DFT results

We ran PBEsol on a (110) slab of ordered Zr0.5Ti0.5N in P4/mmm (slab thickness = 4.5 Å) and found that its work function φ is 2.51 eV.